Simulation summary

tetragonal AgAl₂CuS₄ (I4̄2m) | PET-OMat-S+D3(BJ) (machine-learned potential) | arithmetic mean of the Voigt and Reuss shear moduli: 24.29 GPa | Young's modulus E in the Hill approximation: 66.38 GPa | elastic stiffness constant C11: 102.2 GPa | elastic stiffness constant C12: 74.93 GPa | elastic stiffness constant C13: 71.08 GPa | elastic stiffness constant C33: 107.8 GPa
rhombohedral Ru₃Si₄W (R3), +1.5% shear strain between [11-20] and [1-100] | PET-MAD-S 1.6 (machine-learned potential) | lowest zone-center optical phonon frequency (negative if imaginary): 110.2 cm^-1
anatase-type O₂Zr, +1.2% biaxial strain in the (110) plane | DFT (r2SCAN) | lowest zone-center optical phonon frequency (negative if imaginary): 125.4 cm^-1 | mean κ_lat (T = 300 K): 14.32 W m⁻¹ K⁻¹ | in-plane (⊥ c) lattice thermal conductivity at 300 K: 17.05 W m⁻¹ K⁻¹ | c-axis lattice thermal conductivity at 300 K: 8.859 W m⁻¹ K⁻¹ | orientation-averaged phonon thermal conductivity at 300 K for isotopically pure material: 14.47 W m⁻¹ K⁻¹; vs experimental value: unstrained O2Zr (cubic, Fm-3m): thermal conductivity 2 W/(m K) (ceramic); unstrained O2Zr (fluorite, Fm-3m): thermal conductivity 2.1 W/(m K)
orthorhombic B₄TiY (Immm), on the lattice of YZrB4 | HISS | N(E) within ~0.2 eV of E_F: 0.184 states/eV per atom
tetragonal AgCu₂Zn (P4mm) | AM05 | E_form: -0.01 eV atom⁻¹
triclinic AgGa₂LiSe₃Te (P1) | DFT-PBEsol | conduction-band effective mass: 0.13 m_0
trigonal Al₂GaN₆Sc₃ (P3̄m1) | DFT-PBEsol | volume: 9.9 Å³ per atom
tetragonal Al₈NP₇ (P4̄m2), at 3 GPa | hybrid DFT (HSE06) | calculated band gap E_g: 1.57 eV
tetragonal BaMo₂O₈Pb (I4̄) | DFT-PBEsol | E_form: -2.22 eV atom⁻¹
tetragonal Ag₂PtZn (P4mm) | MACE-MPA-0 (machine-learned potential) (remark: without LO-TO splitting) | ω_max(Γ): 170 cm^-1
tetragonal Au₂CuTi (P4/mmm) | hybrid DFT (HSE06) | volume: 15.9 Å³ per atom
trigonal CaSb₂Sr₂ (P3̄m1) | evGW@r2SCAN | calculated band gap E_g: 1.36 eV
orthorhombic ordered Hg₀.₅Zn₀.₅S (Pna2₁), +1% biaxial strain in the (001) plane | DFT (LDA) | calculated lowest direct bandgap: 0.487 eV
cubic AlNiRuSc (F4̄3m) | DFT (LDA) (remark: without LO-TO splitting) | ω_max(Γ): 315 cm^-1
orthorhombic B₈CaMgNb₂ (Immm) | DFT-PBEsol | lowest zone-center optical phonon frequency (negative if imaginary): 188.2 cm^-1
trigonal In₃Pd₂ (P3̄m1), +2% uniaxial strain along [11-20] | PET-OMat-S (machine-learned potential) | lowest zone-center optical phonon frequency (negative if imaginary): 74.88 cm^-1
trigonal HfN₄NbW₂ (P3m1) | DFT (r2SCAN) | ρ: 13.59 g/cm³ | mean NN distance: 2.161 Å | length of lattice vector a: 2.953 Å | unit-cell edge length c: 11.25 Å | average nearest-neighbor distance at the 6-coordinate W site: 2.169 Å
rhombohedral ClCsHRb (R3m), +1.6% biaxial strain in the (0001) plane | hybrid DFT (HSE06) | strain component in the direction normal to (0001): -1.295 %
wurtzite GaP (P63mc), +1.5% biaxial strain in the (10-10) plane, other dimensions held | PET-OMat-S (machine-learned potential) | E(ε) − E(0): 5.472 meV per atom | mean biaxial stress (tension positive): 2.698 GPa
scheelite-type CaMoO₄ (I4₁/a) | PET-MAD-S 1.6 (machine-learned potential) | lowest zone-center optical phonon frequency (negative if imaginary): 111.8 cm^-1
hexagonal ordered Ge₀.₇₅Si₀.₂₅ (P6̄m2) | DFT (r2SCAN) (remark: doubtful) | c-axis lattice thermal conductivity at 300 K: 32.94 W m⁻¹ K⁻¹
ilmenite-type O₃SnZn (R3̄), -3% biaxial strain in the (0001) plane | DFT (r2SCAN) | volume: 11.0 Å³ per atom
rhombohedral GaGdO₃ (R3̄c) | hybrid DFT (HSE06) | conduction-band effective mass: 0.47 m_0
orthorhombic C₂Hf₃N₂Ti (Pmm2), on the lattice of Hf3ZrC2N2 | hybrid DFT (HSE06) | calculated band gap E_g: 0.00 eV
hexagonal AlNaSi (P6₃/mmc) | DFT (r2SCAN) | ρ: 1.855 g/cm³ | mean NN distance: 2.721 Å | length of lattice vector a: 4.176 Å | unit-cell edge length c: 9.253 Å | average nearest-neighbor distance at the 12-coordinate Na site: 3.341 Å
Ba2LaZrO6 (C2/m), -2.4% uniaxial strain along [010] | hybrid DFT (HSE06) | volume: 16.6 Å³ per atom
Co2AgAl (P3m1), +2% uniaxial strain along [1-100] | DFT (r2SCAN) | magnetic moment: 0.91 μB/atom
Pb3Ge5 (Amm2), +2.25% biaxial strain in the (010) plane | PET-OMat-S (machine-learned potential) (remark: doubtful: it relaxed to a cell whose proportions differ from the given one's by over 8%; without LO-TO splitting) | ω_max(Γ): 245 cm^-1
hexagonal CuW (P6₃/mmc) | r2SCAN+SOC | E_form: 1.22 eV atom⁻¹
hexagonal Cu₂Mg₃Sr (P6/mmm) | DFT (r2SCAN) | E_form: -0.03 eV atom⁻¹
monoclinic La₂NaO₆Ta (P2₁/c), -2.4% biaxial strain in the (010) plane | SG4 | calculated lowest direct bandgap: 4.040 eV
rhombohedral CoLu₂MgO₆ (R3̄) | PBEsol+SOC | N(E) within ~0.2 eV of E_F: 0.503 states/eV per atom | largest local magnetic moment (spin contribution): 0.736 μ_B | largest magnitude of the atomic orbital moment μ_L: 0.063 μ_B